## orthorhombic Cl3 Cr1 Tl1 in Pnma
r2SCAN+U+rVV10 results
E(VB) − E(VB−1) in the spin channel of the valence-band maximum: 0.00 eV

## triclinic C6H13N3O2S in P-1
r2SCAN+rVV10 results
calculated band gap: 4.40 eV

## triclinic Br3 Cs1 P1 in P-1
r2SCAN+rVV10 results
E_hull: 78 meV/atom
cohesive energy E_c: 2.74 eV atom⁻¹
density: 3.84 g/cm3

## tetragonal Pd1 Pt14 W1 in P4/mmm
DFT (r2SCAN) results
5d-projected electron count per W site in the occupied bands: 4.7
normalized first moment of the occupied W 5d projected density of states about E_F: -3.96 eV
4d-projected electron count per Pd site in the occupied bands: 9.2
normalized first moment of the occupied Pd 4d projected density of states about E_F: -2.88 eV
5d-projected electron count per Pt site in the occupied bands: 8.9
normalized first moment of the occupied Pt 5d projected density of states about E_F: -3.49 eV